ZnBa$_{3}$Ge$_{2}$O$_{8}$ in #164 by r²SCAN -> bulk modulus 96.3 GPa
GaAuMg$_{2}$ in #225 by r²SCAN -> real part ε$_{1}$ of the complex permittivity for 633 nm light -29, ε$_{2}$ at 633 nm 7.4
Be$_{2}$BO$_{3}$Br in #167 by r²SCAN -> electron effective mass 0.46 m_0
Al$_{3}$Au$_{4}$La$_{2}$Ge in #115 by r²SCAN -> abs(C$_{Q}$) for Ge 26.8 MHz, maximum germanium nuclear quadrupole resonance (NQR) frequency 4.47 MHz
Y$_{3}$La$_{4}$CaTe$_{8}$ in #166 by r2SCAN+rVV10 -> DOS at the Fermi level (SOC included) 0.57 per eV per atom
Cm$_{2}$Br$_{3}$ in #12 by r2SCAN+rVV10 shifted to the HSE06 gap -> calculated E$_{onset}$ − E$_{g}$ 0.10 eV, lowest photon energy with direct absorption coefficient α$_{dir}$ ≥ 10 μm⁻¹ 1.47 eV, linear absorption coefficient (direct transitions, 589 nm) 19 per μm, photovoltaic efficiency limit of a 0.5 μm film from direct optical transitions 29.5 %
NiLa$_{4}$Sb in #11 by r²SCAN -> density of states at the Fermi energy 0.77 per eV per atom
Ta$_{4}$BTe$_{8}$ in #55 by r2SCAN+rVV10 -> bulk modulus B 29 GPa